According to r2SCAN molecular dynamics, the recoil ejection of B from the surface of substrate-free single-layer h-BN (outermost B held by 3 B-N bonds to the surface, knocked at 50° to the outward normal with a random open azimuth, 20.46 eV recoil, single trajectory, 4.06 nm² slab cell, 0 K) has a greatest force pulling the B back of 6.27 eV/Å, a rise of the B at the greatest force of 1.36 Å, an angle of its flight from the normal (as the B comes clear) of 75 degrees, a kinetic energy of its lateral motion (as the B comes clear) of 1.01 eV, a kinetic energy of the slab (as the B comes clear) of 1.58 eV and a largest displacement in the slab (as the B comes clear) of 1.03 Å.